Calculated properties

According to PBE, ZrGe2N4 in R3m, no. 160 has a computed Eg^dir of 0.764 eV.
According to HSE06@PBE, HfSi2N4 in Cc, no. 9 has a computed Eg^dir of 3.320 eV.
According to PBEsol, Y2ScAsN4 in Pmm2, no. 25 (under an applied pressure of 2 GPa) (remark: doubtful: the gap is so narrow that the bands may be crossed or inverted) has a computed Eg^dir of 0.288 eV.
According to r2SCAN+D4, InAlO3 in R3c (+2% biaxial strain in the (0001) plane) has a computed Eg^dir of 2.666 eV.
According to r2SCAN, Ba2SrTi3O9 in Cmmm (+2% biaxial strain in the (001) plane, other dimensions held) has a computed Eg^dir of 2.265 eV.
At the r2SCAN level, Pb3Ti2SnO9 in P4mm, no. 99 (under biaxial strain of +1.5% in the (001) plane) shows a computed Eg^dir of 2.207 eV.
According to GLLB-SC, GaAlN2 in P3m1 (+3.6% uniaxial strain along [1-100]) has a computed Eg^dir of 3.870 eV.
According to r2SCAN, Pb4SSeTe2 in Pmm2, no. 25 (under biaxial strain of -1.6% in the (010) plane) has a computed Eg^dir of 0.583 eV.
At the AM05 level, Cs2Ge2Br3I3 in Pmmm, no. 47 shows a computed Eg^dir of 0.512 eV.
At the GW (G₀W₀@PBE) level, aurous bromide in P4_2/ncm, no. 138 shows a computed Eg^dir of 2.544 eV.
According to r2SCAN, sodium yttrium bromide in Fm-3m, no. 225 has a computed Eg^dir of 3.831 eV.
According to TPSS, BaPbPBr in Pmm2, no. 25 has a computed Eg^dir of 1.179 eV.
At the LDA level, LT-TiPtGe shows a computed Eg^dir of 1.781 eV.
According to PBEsol, ordered Ge0.5Si0.5O2 in Cmmm, no. 65 (lattice parameters set to HfSiO4 values) has a computed Eg^dir of 0.711 eV.
According to GW (G₀W₀@PBE), KScO2 in R-3m, no. 166 (under biaxial strain of +1.6% in the (0001) plane) has a computed Eg^dir of 5.954 eV.
At the HSE06+D3(BJ) level, Al3PAs2 in P3m1 (+3% shear strain between [11-20] and [0001]) shows a computed Eg^dir of 2.801 eV.